{"formula": "surface reaction Al(N(CH3)2)3(ads) + IrCl(CO)3(ads) → Al(N(CH3)2)3Cl(ads) + Ir(CO)3(ads) on Al/Ir-terminated IrAl(110)", "xc": "rev-vdW-DF2", "remark": "a much lower path may exist", "iridium-chlorine distance in the activated complex (bond being broken) [angstrom]": 2.99, "length of the forming Al-Cl bond in the transition state [angstrom]": 2.47, "ν_imag of the transition state (magnitude, slab frozen) [cm-1]": 39, "q_Bader(ads) at the TS [e]": -1.83, "ZPE difference between transition state and initial state [eV]": 0.03}
{"formula": "the reaction IrCl3* → IrCl2* + Cl* on Ir(111)", "xc": "rev-vdW-DF2", "remark": "it probably has a faster way to split", "iridium-chlorine distance in the activated complex (bond being broken) [angstrom]": 2.77, "ν_imag of the transition state (magnitude, slab frozen) [cm-1]": 45, "q_Bader(ads) at the TS [e]": -0.51, "ZPE difference between transition state and initial state [eV]": -0.02}